Q: What does r2SCAN give for a Zn atom (neighbours O at 1.93, 1.95 and 2.03 Å; H at 1.65 Å; nearest metal Zn at 2.54 Å; 1.65 Å from the defect) at an O vacancy holding two H (charge 0; as two H on metals; the missing O was bonded to 1 In, 1 Ga and 1 Zn; nearest metals Zn at 2.1 Å, In at 2.1 Å, Zn at 2.7 Å, Ga at 3.0 Å and Ga at 3.1 Å) in a-InGaZnO₄ model prepared by cooling at 3 K/ps (remark: not checked against measurements; a learned potential made the glass; with the core hole its sign may differ)?
A: The initial-state Zn 1s binding-energy shift (relative to its element's mean in the defect-free film) is 0.39 eV and the initial-state Zn 1s binding-energy shift (relative to the same atom without the defect) is 0.11 eV.